Calculations on Pt substituting for Au (next to 4 Al, 1 Au and 5 Mn) in Mn2Au3Al (P4mm) (1 in 12) with r²SCAN yield a lattice constant a of 3.409 Å, a c-axis length of 8.446 Å, an average distance from the dopant site to its 10 nearest neighbors of 2.762 Å and a change in average atomic volume of -0.985 %.

With PBEsol, we obtain for a (1 0 1)-oriented surface of tetragonal Ru2IrCuAl2 (P4/mmm, tetragonal) (thickness t = 8.4 Å) a surface energy of 2.66 J m-2.